Calculated properties

* H₄NiSr₂ (Pmmn, #59): r2SCAN meta-GGA electron effective mass me* along the b direction 0.56 m₀, me*[100] 1.0 m₀, effective mass of electrons along the crystallographic c axis 2.8 m₀
* Ce₂Pt₇Si₄ (Pnma, #62): r2SCAN meta-GGA Si 3p PDOS per atom integrated over occupied states 2.8, occupied Si 3p band centre relative to EF -4.46 eV
* Al₅IrSr (P4/mmm, #123): r2SCAN meta-GGA interband part of Im ε(ω) at a photon energy of 3 eV 13, interband part of Im ε(ω) at a photon energy of 5 eV 11
* NbPd₅Zr₆ (Immm, #71): r2SCAN meta-GGA V/N 19 Å^3/atom
* RuSn₄ (I4/mmm, #139): r2SCAN meta-GGA 4d-projected local density of states at the Fermi level per eV per ruthenium atom 0.71, 5s-projected local density of states at the Fermi level per eV per tin atom 0.070, 5p-projected local density of states at the Fermi level per eV per tin atom 0.29
* Rb2SOF4 (Cmcm): r2SCAN meta-GGA formation energy -2.3 eV per atom
* RbNaB2Cl8 (R-3m): HSE06 hybrid DFT calculated Eg (direct) 6.98 eV, calculated Eg^SOC 6.94 eV
* AmI2·2H2O (C2/c): r2SCAN meta-GGA size of the spin moment per americium atom with spin-orbit interaction included 6.32 Bohr magnetons, net μ_spin (SOC) 6.87 μB per formula unit
* O₆PaRb₃Sr₂ (C2/m, #12): r2SCAN shifted to the HSE06 gap photon energy at which the direct absorption coefficient reaches 1 μm⁻¹ 5.11 eV, calculated optical absorption onset relative to Eg 0.10 eV, photon energy at which the direct absorption coefficient reaches 10 μm⁻¹ 5.92 eV, direct-transition absorption coefficient α(589 nm) 0.00 per μm, ideal solar cell efficiency for a 0.5 μm thick absorber with direct absorption only 0.0 %
* ordered Hf₁.₅Zr₀.₅Si (Fmm2, #42): r2SCAN meta-GGA unscreened Drude plasma energy 3.53 eV, smallest principal value of unscreened ħω_p 2.75 eV, lowest plasmon energy ħω_pl 18.38 eV, total solar absorptance of an opaque surface 46 %, visible transmittance T_vis at a film thickness of 10 nm 26 %, spectral width of the indefinite-permittivity range 0.00 eV
* BaSnSr (Pnma, #62): r2SCAN meta-GGA shear modulus of elasticity 10.9 GPa, Young's modulus of elasticity 27.7 GPa, Poisson's ratio ν 0.27, ρ 4.62 g/cm^3, incompressibility K 18.1 GPa, universal anisotropy factor AU 1.3
* Ca₆O₈Sb (Fm3̄m, #225): r2SCAN meta-GGA shear modulus of elasticity 66.8 GPa, Young's modulus of elasticity 165 GPa, Poisson's ratio ν 0.24, ρ 3.71 g/cm^3, incompressibility K 104 GPa, universal anisotropy factor AU 0.00
* Sr3CaBr8 (R-3m): r2SCAN+rVV10 shifted to the HSE06 gap photon energy at which the direct absorption coefficient reaches 1 μm⁻¹ 5.74 eV, calculated optical absorption onset relative to Eg 0.27 eV, photon energy at which the direct absorption coefficient reaches 10 μm⁻¹ 6.28 eV, direct-transition absorption coefficient α(589 nm) 0.00 per μm, ideal solar cell efficiency for a 0.5 μm thick absorber with direct absorption only 0.0 %
* CaPt₃Y₂ (P4/mmm, #123): r2SCAN meta-GGA V/N 21 Å^3/atom
* CsHoS₂ (R3̄m, #166): r2SCAN+rVV10 K/G 1.64, compressional wave velocity 4.08 km s⁻¹, speed of sound (transverse waves) 2.37 km s⁻¹, average sound velocity 2.63 km s⁻¹, Debye temperature θD 257 K, glass limit of κ_lat 0.53 W m⁻¹ K⁻¹
* Mg₅Si₃ (I4/mcm, #140): r2SCAN meta-GGA mean ε2 over 800–2500 nm (interband only, no Drude term) 23
* Ag2RuO4 (C2/m): r2SCAN meta-GGA V/N 13 Å^3/atom
* Ag₄Se₅Sn (I4/m, #87): r2SCAN meta-GGA DOS(EF) (with SOC) 0.32 per eV per atom
* LiCm2RuO6 (P21/c): r2SCAN meta-GGA ⟨q_Bader⟩(Li) 0.90 e, Bader partial charge averaged over Cm sites 2.16 e, ⟨q_Bader⟩(Ru) 2.02 e, ⟨q_Bader⟩(O) -1.21 e
* Au₁₀Cu₂La (Fmmm, #69): r2SCAN meta-GGA Au 5d PDOS per atom integrated over occupied states 9.7, occupied Au 5d band centre relative to EF -4.47 eV
* Ba2SrAg3O6 (P4/mmm): r2SCAN meta-GGA V/N 17 Å^3/atom
* Mg₅Pd₁₀Si₁₆ (F4̄3m, #216): r2SCAN meta-GGA R at λ = 450 nm 51 %, R at λ = 550 nm 52 %, R at λ = 633 nm 50 %, R at λ = 650 nm 50 %
* F₈FrNp₂ (C2/m, #12): r2SCAN meta-GGA size of the spin moment per neptunium atom with spin-orbit interaction included 2.95 Bohr magnetons, net μ_spin (SOC) 6.74 μB per formula unit
* Ba₂O₉P₂V (C2/c, #15): r2SCAN+U shifted to the HSE06 gap refractive index in the long-wavelength limit 1.69, ε∞ 2.86, RI at 589 nm 1.71, long-wavelength birefringence 0.063, birefringence at 589 nm 0.065, Abbe's number 52
* AgFe₂Pt₉ (P4/mmm, #123): r2SCAN meta-GGA shortest Fe–Pt bond length 2.68 Å, smallest platinum–platinum separation d_min 2.73 Å, shortest Pt–Ag bond length 2.77 Å
* Co₂Fe₈Zn (C2/m, #12): r2SCAN meta-GGA magnetization M 2.3 μB/atom
* W3Mo5 (Cmmm): r2SCAN meta-GGA average Bader volume per W atom 16.7 Å³, average Bader volume per Mo atom 15.2 Å³
* YRh2 (Fd-3m): r2SCAN meta-GGA smallest rhodium–rhodium separation d_min 2.65 Å, shortest Y–Rh bond length 3.11 Å
* Ag₄Ba₂GaIn₃ (P4̄m2, #115): r2SCAN meta-GGA ⟨q_Bader⟩(Ba) 1.29 e, ⟨q_Bader⟩(Ag) -0.62 e, ⟨q_Bader⟩(In) 0.01 e, ⟨q_Bader⟩(Ga) -0.13 e
* Ba8Pt3As (R-3m): r2SCAN+rVV10 C11 32.4 GPa, C12 14.3 GPa, C13 8.9 GPa, C33 18.5 GPa, C44 3.7 GPa, C14 1.4 GPa
* AcCe₅N₆ (C2/m, #12): r2SCAN meta-GGA Vzz at the Ac nucleus 3.47 ×10²¹ V/m², actinium electric field gradient (EFG) asymmetry parameter 0.79
* CNb₁₀Si₆ (P3̄1m, #162): r2SCAN meta-GGA Nb 4d PDOS per atom integrated over occupied states 4.3, occupied Nb 4d band centre relative to EF -2.89 eV, Si 3p PDOS per atom integrated over occupied states 2.8, occupied Si 3p band centre relative to EF -3.77 eV, C 2p PDOS per atom integrated over occupied states 3.2, occupied C 2p band centre relative to EF -4.36 eV